Q: What does PBEsol give for a Pt-on-Ag substitution (PtAg) (site 1 of 2) in monoclinic HfAg₂Fr₂Se₄ (C2) (1 out of 8)?
A: The net spin moment of the cell is 1 μB and the largest spin moment on one atom is 0.381 μB.

Task: estimate the MS0 result for a neutral vacancy on the Mn sublattice (VMn) in orthorhombic MnMg₂CaSe₄ (Fmmm) (32-atom simulation cell).
Answer: net spin moment of the cell 3 μB and largest spin moment on one atom 4.442 μB

Q: What does HSE06 give for a Si-on-Sb substitution (SiSb) (site 4 of 4) in rhombohedral Al₅Ga₃As₄Sb₄ (R3m) (1 out of 12) (remark: doubtful)?
A: The net spin moment of the cell is 0.000 μB and the largest spin moment on one atom is 0.046 μB.

Task: estimate the r2SCAN result for a N-on-O substitution (NO) (site 1 of 5) in monoclinic ScBaNaSi₂O₇ (P2₁/m) (1 out of 14).
Answer: net spin moment of the cell 1 μB and largest spin moment on one atom 0.588 μB

Task: estimate the PBEsol result for a neutral vacancy on the In sublattice (VIn) (site 2 of 2) in rhombohedral Al₂In₃N₅ (R3̄m) (40-atom simulation cell) (remark: doubtful: the moment doesn't fit the electron count, so bands are partly filled on this k-mesh).
Answer: net spin moment of the cell 0.706 μB and largest spin moment on one atom 0.047 μB

Task: estimate the r2SCAN+D3(BJ) result for a Hg-on-B substitution (HgB) (next to 2 As and 2 Sb) in orthorhombic B₅P₂As₂Sb (Imm2) (1 out of 25).
Answer: net spin moment of the cell 0.950 μB and largest spin moment on one atom 0.072 μB

Q: What does PBEsol give for a neutral vacancy on the O sublattice (VO) in orthorhombic HMnOCl (Cmc2₁) (32-atom simulation cell)?
A: The net spin moment of the cell is 0.000 μB and the largest spin moment on one atom is 4.236 μB.

Task: estimate the PBEsol result for a neutral native Cs interstitial (Csᵢ) in trigonal MnCsO₆At (P312) (27-atom simulation cell).
Answer: net spin moment of the cell 8 μB and largest spin moment on one atom 2.383 μB

Task: estimate the PBEsol+U result for a Ti-on-vanadium substitution (Ti(V)) in scheelite-type yttrium orthovanadate (1 out of 4).
Answer: net spin moment of the cell 1 μB and largest spin moment on one atom 0.173 μB

Q: What does HLE16 give for a neutral native F interstitial (Fᵢ) in trigonal BiHgCsF₆ (P312) (27-atom simulation cell)?
A: The net spin moment of the cell is 1 μB and the largest spin moment on one atom is 0.223 μB.

Task: estimate the r2SCAN+D3(BJ) result for a neutral native Sc interstitial (Scᵢ) in monoclinic Sc₂Br₂Cl (C2/m) (30-atom simulation cell) (remark: doubtful).
Answer: net spin moment of the cell 1 μB

Q: What does PBEsol give for a Bi-on-Ge substitution (BiGe) (4-fold site) in titanite-type CaGe₂O₅ (C2/c) (1 out of 8) (remark: doubtful: the moment doesn't fit the electron count, so bands are partly filled on this k-mesh)?
A: The net spin moment of the cell is 0.778 μB and the largest spin moment on one atom is 0.148 μB.

Q: What does r2SCAN give for a Ti-on-Hf substitution (TiHf) in tetragonal Pt₉TaHf₂ (P4/mmm) (1 out of 4) (remark: doubtful)?
A: The net spin moment of the cell is 0.957 μB.

Q: What does v2-sregTM give for a Bi-on-Pb substitution (BiPb) in cubic IrPbNaH₆ (F4̄3m) (1 out of 4) (remark: doubtful)?
A: The net spin moment of the cell is 0.333 μB and the largest spin moment on one atom is 0.072 μB.

Q: What does r2SCAN give for a neutral vacancy on the Br sublattice (VBr) (site 4 of 4) in ferroelectric α-potassium tetrabromozincate (28-atom simulation cell)?
A: The net spin moment of the cell is 1 μB and the largest spin moment on one atom is 0.255 μB.

Q: What does HSE06 give for Sb substituting for Te (site 2 of 4) in Cd5Hg3Se2Te6 (Pmm2) (1 in 12) (remark: doubtful)?
A: The net spin moment of the cell is 0.000 μB and the largest spin moment on one atom is 0.000 μB.

Q: What does LDA give for a Zr-on-Sc substitution (ZrSc) (site 1 of 3) in rhombohedral scandium(III) sulfide (Sc₂S₃) (R3̄) (1 out of 12) (remark: doubtful)?
A: The net spin moment of the cell is 0.006 μB and the largest spin moment on one atom is 0.001 μB.

Q: What does r2SCAN+D4 give for a Te-on-Cl substitution (TeCl) in monoclinic CdC₄N₂H₄Cl₂ (C2/m) (1 out of 4)?
A: The net spin moment of the cell is 1 μB and the largest spin moment on one atom is 0.495 μB.

Task: estimate the WC result for a Bi-on-S substitution (BiS) in monoclinic silver sulfite (Ag₂SO₃) (P2₁/c) (1 out of 8).
Answer: net spin moment of the cell 0.990 μB and largest spin moment on one atom 0.136 μB

Task: estimate the rVV10 result for a Te-on-I substitution (TeI) in triclinic HfBr₂I₂ (P1̄) (1 out of 12).
Answer: net spin moment of the cell 1 μB and largest spin moment on one atom 0.442 μB

Task: estimate the WC result for a neutral Ta-on-Na antisite defect (TaNa) (4-fold site) in orthorhombic sodium tantalate (NaTaO₃) (Cmcm) (40-atom simulation cell) (remark: doubtful: the moment doesn't fit the electron count, so bands are partly filled on this k-mesh).
Answer: net spin moment of the cell 1.71 μB and largest spin moment on one atom 1.253 μB

Task: estimate the r2SCAN result for a N-on-O substitution (NO) (site 4 of 7) in orthorhombic Zn₃Mg₄O₇ (Imm2) (dopant: N, 7.14%).
Answer: net spin moment of the cell 1 μB and largest spin moment on one atom 0.458 μB

Task: estimate the LDA result for a neutral vacancy on the K sublattice (VK) in monoclinic Au₂KRb₃Sb₂ (Pm) (32-atom simulation cell) (remark: doubtful).
Answer: net spin moment of the cell 0.295 μB and largest spin moment on one atom 0.093 μB

Q: What does PBEsol give for Sn substituting for Bi in Ca2AlBiO6 (P21/c) (1 in 4)?
A: The net spin moment of the cell is 0.936 μB and the largest spin moment on one atom is 0.107 μB.